Calculated properties

Task: estimate the DD-r²SCAN + one-dimensional multiphonon theory with HSE06 coupling result for a vacancy of O in ZrSiO4 in I41/amd (net spin 1 μB at charge -1 and 0 μB at charge -2, in a metastable form at charge -1) (remark: the spin is unsure; a lower electronic state was found; the repulsion is overstated; such values missed their lab check badly, and real capture can be far faster).
Answer: electron capture cross section by direct multiphonon emission at 300 K for the defect in charge state -1 9.6e-19 cm²

Q: What does DFT (r2SCAN) give for an O atom (neighbours Ga at 1.89 Å (which has 4 O), Ga at 1.90 Å (5 O), In at 2.33 Å (6 O), In at 2.48 Å (6 O)) in amorphous InGaZnO_x (In/Ga/Zn molar ratio 2/1/2) (no defects, quench #7) (remark: not checked against measurements; a learned potential made the glass)?
A: The initial-state chemical shift of the O 1s binding energy from its mean in the defect-free film is 0.79 eV.

Q: What does r²SCAN+rVV10 give for the reaction Zr-O + HBr → Zr-Br + H-O of one molecule with one Zr-O bond in ZrO₂ in the amorphous state (for one 2.01 Å Zr–O bond selected for low product energy, attacked Zr coordinated by 7 O, leaving O by 2 Zr, Zr–O–Zr angle 146°) (remark: a learned potential made the glass; the molecule falls apart with no barrier; the attacked bond doesn't fully break)?
A: The theoretical Eg(Γ) of the product cell is 3.89 eV.

Q: What does rev-vdW-DF2//r²SCAN+rVV10 give for the reaction Si-O-H* + GaMe3 → Si-O-GaMe2* + CH4 (next cycle's ligand exchange; following O-H* + SiCl4 → O-SiCl3* + HCl and then O-SiCl3* + H2O → O-SiCl2(OH)* + HCl and then O-SiCl2(OH)* + H2O → O-SiCl(OH)2* + HCl and then O-SiCl(OH)2* + H2O → O-Si(OH)3* + HCl; the grafted Si is bonded to one O of the surface) on α-cristobalite SiO₂(101) surface with 4.9 single silanol groups/nm² (slab area 1.63 nm² per cell) (remark: r2SCAN+rVV10 missed its lab check on barriers)?
A: The reaction barrier with respect to the adsorbed initial state is 0.70 eV, the barrier height measured from the separated reactants is 0.00 eV, the reverse barrier from the adsorbed products is 1.49 eV and the overall barrier height including desorption, max(Ej − Ei) over all states i and later states j is 0.70 eV.

Task: estimate the hybrid DFT (HSE06) result for interstitial H atom in the vicinity of the a-HfO₂/a-SiO₂ interface (within amorphous HfO₂, 4.0 Å off interface 1, attached to 1 O in charge state q = +2, to 3 Hf in charge state q = -1) (remark: one site in one model; shallow levels aren't counted; its depth differs with its charge).
Answer: stable charge state at the VBM of amorphous HfO₂ 2 e and q(EF = E_CBM), a-HfO₂ -1 e

Task: estimate the hybrid DFT (HSE06) result for near-interface O interstitial in Si₂N₂O/Si(001) (1.8 Å deep in the Si from interface 2, bonds to 2 Si at charge 0 vs. 2 Si at charge -2) (remark: one site in one model; shallow levels aren't counted).
Answer: stable charge state throughout the Si band gap 0.00 e

Task: estimate the rev-vdW-DF2//r²SCAN+rVV10 result for the reaction TiH* + 3 F* → Ti vacancy + TiHF3(g) at a top Ti atom (originally bonded to 4 O and 2 F) on fluorinated anatase TiO₂(101) (10.3 F nm⁻²) (1.16 nm^2 surface supercell) (remark: not checked against measurements; a state may be metastable).
Answer: etch product desorption energy 3.11 eV

Q: What does DFT (r2SCAN) give for an O atom (of a hydroxyl; neighbours Zn at 1.94 Å (which has 4 O), In at 2.29 Å (5 O), In at 2.33 Å (6 O); H at 0.969 Å; 0.97 Å from the defect) at interstitial H (charge +1; as a hydroxyl; nearest metals Zn at 2.3 Å, Zn at 2.5 Å, In at 2.6 Å, In at 2.8 Å and In at 2.8 Å) in amorphous InGaZnO_x (In/Ga/Zn molar ratio 3/1/1) (remark: such values missed their lab check; a learned potential made the glass; includes a lasting rearrangement of the glass)?
A: The oxygen-17 quadrupolar coupling C_Q is -6.39 MHz and the quadrupolar asymmetry is 0.69.

Task: estimate the HSE06-D3//r²SCAN+rVV10 result for EtSH adsorbed on β-Si3N4(0001) with 6.0 Cl and 6.0 NH per nm² (coverage 0.67 per nm², intact) (remark: not checked against measurements).
Answer: adsorbate binding energy Eb (more negative = stronger binding) -0.33 eV

Task: estimate the ωB97M-V/SMD//B3LYP-D4 result for Al–N bond cleavage in AlF₂(H₂O)-NHAl(OH)₂(H₂O) (a cluster model of AlN) by H₃PO₄ in aqueous solution (3 additional explicit water molecules, 1 M etchant, pathway in which the metal first binds the incoming group) (remark: this method missed its lab check; includes the metal's uptake of water; the metal may hold too few waters; forms with a further bridge, which can be much lower, were left out).
Answer: electronic energy ΔE of the prereaction complex referenced to the free reactants -126.0 kJ mol⁻¹, electronic energy of the first saddle point (Al–O bond formation) measured from the separated reactants -102.1 kJ mol⁻¹, electronic energy change from separated reactants to the intermediate in which the metal has gained a ligand other than water and the bond is still intact -138.1 kJ mol⁻¹ and electronic energy change from the isolated reactants to the product complex -189.4 kJ mol⁻¹

Q: What does optB86b-vdW on r²SCAN geometries give for Sc on Cu's site in CuAl2 in I4/mcm (remark: not checked against measurements)?
A: The Sc impurity formation energy, referenced to bulk Sc and bulk Cu is 1.30 eV.

Task: estimate the PBEsol ΔSCF on r²SCAN geometries result for an O atom (bonded to 2 Hf at 2.08 to 2.10 Å and 2 Mo at 2.15 to 2.23 Å; 2.9 Å from the defect's centre; 1.8 Å into the monoclinic HfO2(010) from the electrode's outer plane) at N on O's site (1.4 Å outside the electrode's outer plane) in a stack of monoclinic HfO₂(010) sandwiched between Mo(110) electrodes (remark: atoms' shifts narrowly missed their lab check; one small model of the interface; the oxide's binding energies are probably too high).
Answer: O 1s core-electron binding energy (CEBE) from the Fermi level, with one-line calibration to experiment 531.08 eV

Task: estimate the LAK on r²SCAN geometries result for a Ga atom (bonded to 4 O at 1.85 to 1.86 Å) in amorphous InGaZnO_x (In/Ga/Zn molar ratio 1/4/1) (no defects, quench #6) (remark: such values missed their lab check; a learned potential made the glass).
Answer: ⁷¹Ga NMR quadrupolar coupling parameter C_Q -10.9 MHz

Task: estimate the hybrid DFT (HSE06) result for a Pt dopant on an In site in cubic InP in F-43m, no. 216 (charge +1, spin 1, about Cs symmetry, nucleus: Pt with 4 P at 2.32 to 2.36 Å, part of the defect and with the most spin) (remark: transition-metal guests' couplings missed their lab check; the ground state is unsure; the orbital term is left out, and may be large).
Answer: axial component (A∥ − A_iso)/2 of the ¹⁹⁵Pt hyperfine tensor -94.6 MHz

Task: estimate the hybrid DFT (HSE06) result for a Mn dopant on a Sb site in BiSbTe₃ in P2/m, no. 10 (ordered phase of the alloy) (remark: a further charge may be stable; this method missed its lab check).
Answer: most positive stable charge state 0.00 e and lowest stable net charge -1 e

Task: estimate the HISS result for an O vacancy with added N near the interface of Al2O3 on Al0.25Ga0.75N(0001) (1.1 Å into the amorphous Al2O3 from interface 2, the N face, (000-1), of Al0.25Ga0.75N against Al2O3) (remark: one site in one model; shallow levels aren't counted).
Answer: thermodynamically stable charge state for EF at the Al₀.₂₅Ga₀.₇₅N valence band maximum 1 e and stable charge q at the Al₀.₂₅Ga₀.₇₅N conduction-band edge Fermi level position -1 e

Q: What does DFT (PBEsol) give for the GaN(10-10)-supported Re_2 cluster (bare support) (before reaction with the surface) (remark: the same calculation in r2SCAN+rVV10 missed its lab check; rests on an intact structure that is metastable against reacting with the surface)?
A: The energy of the non-flat (heaped or upright) geometry referenced to the flat-lying geometry is 1.28 eV.

Task: estimate the DFT (r2SCAN) result for an In dopant on a Ti site in Ti₂N in P4₂/mnm, no. 136 (chemical potentials bounded by the elemental phases or spontaneous vacancy formation, competing compounds not considered) (remark: not checked against measurements).
Answer: defect formation energy of dissolved In, Ti-rich chemical potentials, bulk In reference 3.93 eV and defect formation energy of dissolved In, N-rich chemical potentials, bulk In reference 1.72 eV

Q: What does r²SCAN+rVV10 give for the band of the rock of CH3 bonded to C (mixed with the C-C stretch of CH3 bonded to C; rock of CH2 bonded to C and N; the higher in wavenumber of 2 such; 7 modes per cell) at the reacting site after the step Si-H* + Hf(NEt2)4 → Si-Hf(NEt2)3* + HNEt2 on H-saturated Si(100)-2×1 (two H per dimer, one on each Si) (supercell cross-section 1.2 nm²) (remark: the product may have lower forms)?
A: The mean harmonic wavenumber weighted by IR intensity is 1097 1/cm and the vibrational wavenumber in the harmonic approximation with hydrogen exchanged for deuterium is 903 1/cm.

Task: estimate the rev-vdW-DF2 result for an ordered monolayer of the thiol C6HF5S (R-SH → RS* + ½ H2, R = pentafluorophenyl) on Ta(110) (clean surface) (molecules packed at 3.72 per nm², 2 to a cell) (remark: not checked against measurements).
Answer: work function of the bare surface 5.00 eV

Task: estimate the HSE06-D3(BJ)//r²SCAN+rVV10 result for the etch step *Sn + *OH + HBr(g) → *Sn-Br + H2O(g) (HBr turning OH into H2O) on hydroxylated rutile SnO2(110), with 4.7 terminal OH and 4.7 bridging OH per nm² (supercell cross-section 1.29 nm²) (remark: not checked against measurements; a higher saddle may lie on the way; a lower path may exist; may be too low, as electrons may enter the slab's coarsely sampled conduction band; sensitive to the slab's thickness; the saddle covers only a later part of the step).
Answer: energy barrier measured from the path's initial state 0.59 eV

Q: What does rev-vdW-DF2//r²SCAN+rVV10 give for the reaction H(g) → H(surface) on rhodium (100) surface, bare before adsorption, with 13.9 × 10¹⁴ H atoms/cm² adsorbed (1.15 nm^2 surface supercell) (remark: r2SCAN+rVV10 missed its lab check; r2SCAN+rVV10's magnetism here may be an artefact)?
A: The mean energy change of the reaction on going from zero to this coverage is -2.92 eV.

Task: estimate the DFT (r2SCAN) result for migration of Cu atoms along the symmetric Σ7 [-111] tilt grain boundary on the (321) plane in fcc Ir (remark: this method missed its lab check).
Answer: segregation energy from the Ir lattice interior, most stable bulk site as reference (negative = stable segregation) -0.16 eV

Q: What does DFT (r2SCAN) give for a Zn atom (bonded to 4 O; 3.28 Å from the defect) at interstitial H (charge -1; as a hydroxyl; nearest metals Ga at 2.4 Å, Zn at 2.5 Å, Zn at 2.5 Å, Ga at 2.8 Å and Ga at 3.0 Å) in amorphous Ga-Zn oxide (Ga:Zn = 1:1) (remark: not checked against measurements; a learned potential made the glass; metals trap two of the electrons; without the cell's charged background, about 0.2 eV higher per unit of positive charge; with the core hole its sign may differ)?
A: The initial-state chemical shift of the Zn 1s binding energy from its mean in the defect-free film is 0.17 eV and the Zn 1s BE shift (initial state only, same atom, defective minus pristine) is 0.15 eV.